DFT results

compound; system; theory; remark; common logarithm of the desorption rate coefficient k_des in s⁻¹ at 200 °C; common logarithm of the desorption rate coefficient k_des in s⁻¹ at 300 °C; common logarithm of the desorption rate coefficient k_des in s⁻¹ at 400 °C
BF3/Ir(211); -; detailed balance with unit sticking on optB88-vdW//rev-vdW-DF2; the same calculation in rev-vdW-DF2 missed its lab check on binding energies; 11.7; 12.1; 12.3
TaF3 adsorbed on the N termination of epsilon-TaN(10-11); -; detailed balance with unit sticking on rev-vdW-DF2; this method missed its lab check on binding energies; -33.4; -24.5; -18.3
CH3CH2CH3 adsorbed on Ni(111); -; detailed balance with unit sticking on optB88-vdW//rev-vdW-DF2; the same calculation in rev-vdW-DF2 missed its lab check on binding energies; 10.7; 11.4; 11.9
CH3CHCH2(ads) on CoSi2(110) with Co/Si termination; -; detailed balance with unit sticking on RPBE//rev-vdW-DF2; the same calculation in rev-vdW-DF2 missed its lab check on binding energies; 12.1; 13.1; 13.7
CH3CH2CH3 adsorbed on Si-terminated C54-TiSi2(111); -; detailed balance with unit sticking on optB88-vdW//rev-vdW-DF2; the same calculation in rev-vdW-DF2 missed its lab check on binding energies; 11.5; 12.0; 12.3
CH3NC(CH3)NCH2(ads) on CoAl(110) with Al/Co termination; -; detailed balance with unit sticking on rev-vdW-DF2; this method missed its lab check on binding energies; -11.2; -5.7; -1.8
CH3C(CH3)C(CH3)CH3/Ru(0001); -; detailed balance with unit sticking on r2SCAN+rVV10//rev-vdW-DF2; the same calculation in rev-vdW-DF2 missed its lab check on binding energies; 1.6; 4.6; 6.6
adsorbed Al(CH3CH(CH2)CH3)I2 on the mixed Al–Sc-terminated (111) facet of Al3Sc; -; detailed balance with unit sticking on r2SCAN+rVV10//rev-vdW-DF2; "the same calculation in rev-vdW-DF2 missed its lab check on binding energies; some starts fell apart, so it may be short-lived"; -7.7; -3.2; -0.1
HCl/Rh(111); -; detailed balance with unit sticking on rev-vdW-DF2; this method missed its lab check on binding energies; 10.6; 11.1; 11.4
adsorbed HN(CH3)2 on the Al-terminated γ-TiAl(110) surface; -; detailed balance with unit sticking on rev-vdW-DF2; this method missed its lab check on binding energies; 5.6; 7.5; 8.8
WCl4/W(110); -; detailed balance with unit sticking on RPBE//rev-vdW-DF2; the same calculation in rev-vdW-DF2 missed its lab check on binding energies; -16.3; -10.2; -6.0
SiBr3I adsorbed on the Si-terminated NbSi2(10-12) surface; -; detailed balance with unit sticking on r2SCAN+rVV10//rev-vdW-DF2; the same calculation in rev-vdW-DF2 missed its lab check on binding energies; 10.8; 11.8; 12.5
SiCl3N(CH3)2 adsorbed on Si-terminated Mo3Si(110); -; detailed balance with unit sticking on optB88-vdW//rev-vdW-DF2; "the same calculation in rev-vdW-DF2 missed its lab check on binding energies; an adsorbed state has a lower form, perhaps behind a barrier"; 8.7; 10.2; 11.2
CH3I* on the Si-terminated hexagonal MoSi2(10-11) surface; -; detailed balance with unit sticking on optB88-vdW//rev-vdW-DF2; the same calculation in rev-vdW-DF2 missed its lab check on binding energies; 9.6; 10.5; 11.0
CH3NCH2 adsorbed on the Si-terminated TaSi2(10-12) surface; -; detailed balance with unit sticking on rev-vdW-DF2; this method missed its lab check on binding energies; -1.5; 2.0; 4.3
Mo(CH2CHCH2)4 adsorbed on Mo(110); -; detailed balance with unit sticking on rev-vdW-DF2; this method missed its lab check on binding energies; -12.2; -7.2; -3.6
SiCl2(ads) on TiSi(210) (Si-term., b < c < a); -; detailed balance with unit sticking on rev-vdW-DF2; this method missed its lab check on binding energies; -8.4; -4.0; -1.0
Hdmap adsorbed on Ni-terminated δ-Ni2Si(100) (axes b < a < c); Hdmap: 1-dimethylamino-2-propanol; detailed balance with unit sticking on optB88-vdW//rev-vdW-DF2; the same calculation in rev-vdW-DF2 missed its lab check on binding energies; -0.1; 3.1; 5.4
CH3CHNCH3 adsorbed on Si-terminated IrSi(011) (axes b < a < c); -; detailed balance with unit sticking on r2SCAN+rVV10//rev-vdW-DF2; the same calculation in rev-vdW-DF2 missed its lab check on binding energies; -2.8; 0.6; 3.0
SiH2(CH3)2/Co(0001); -; detailed balance with unit sticking on r2SCAN+rVV10//rev-vdW-DF2; "the same calculation in rev-vdW-DF2 missed its lab check on binding energies; some starts fell apart, so it may be short-lived"; 11.6; 12.1; 12.4
SiI4(ads) on CoSi(100) with Co/Si termination; -; detailed balance with unit sticking on rev-vdW-DF2; "this method missed its lab check on binding energies; an adsorbate has partly split"; -19.6; -13.3; -9.0
HF adsorbed on Si-terminated tetragonal WSi2(112); -; detailed balance with unit sticking on optB88-vdW//rev-vdW-DF2; the same calculation in rev-vdW-DF2 missed its lab check on binding energies; 11.3; 11.7; 11.9
Al(CH3CH(CH2)CH3)2(hfac) adsorbed on Al-terminated θ-CuAl2(001); hfac: hexafluoroacetylacetonate; detailed balance with unit sticking on rev-vdW-DF2; this method missed its lab check on binding energies; -8.0; -3.0; 0.5
SiBr2 adsorbed on the Si-terminated Mo5Si3(110) surface; -; detailed balance with unit sticking on r2SCAN+rVV10//rev-vdW-DF2; the same calculation in rev-vdW-DF2 missed its lab check on binding energies; -13.4; -8.2; -4.5